Task: estimate the r²SCAN result for Dy₂Ti₂O₅Se₂ (space group I4/mmm, #139).
Answer: Ti–O nearest-neighbor distance 1.80 Å, Dy–O nearest-neighbor distance 2.42 Å and Dy–Se nearest-neighbor distance 2.89 Å

Task: estimate the r²SCAN result for K₂HoScS₄ (space group P2/m, #10).
Answer: Sc–S nearest-neighbor distance 2.63 Å, Ho–S nearest-neighbor distance 2.72 Å and K–S nearest-neighbor distance 3.13 Å